{"compound": "first transition state in the aqueous cleavage of the Si-O bond of Si(OH)3-OSi(CH3)3 (a cluster model of a silylated oxide or low-k film) by OH⁻", "system": "3 further explicit waters, etchant at 1 mol/L, associative path; at this point: Si-O forms", "method": "ωB97M-V/SMD//B3LYP-D4", "Si-O Wiberg bond order (bond to the leaving group)": 0.66, "partial charge on the central Si from IAO population analysis [e]": 1.88, "IAO partial charge of the leaving oxygen atom [e]": -1.02, "WBI of the forming Si–O bond": 0.23}
{"compound": "second intermediate in the aqueous cleavage of the Si-O bond of Si(CH3)(OH)2-OSi(OH)3 (a cluster model of a low-k organosilicate) by HF2⁻ with NH4⁺", "system": "3 further explicit waters, etchant at 1 mol/L, its parts already together, associative path; at this point: adduct", "method": "ωB97M-V/SMD//B3LYP-D4", "Si-O Wiberg bond order (bond to the leaving group)": 0.54, "partial charge on the central Si from IAO population analysis [e]": 1.83, "IAO partial charge of the leaving oxygen atom [e]": -1.04, "Wiberg index of the Si–F bond just formed": 0.46}